Calculated properties

| Formula | Space group | Functional | Calculated VBM–CBM gap [eV] |
|---|---|---|---|
| LaCoNiB2 | I-4m2 | r²SCAN+rVV10 | 0.00 |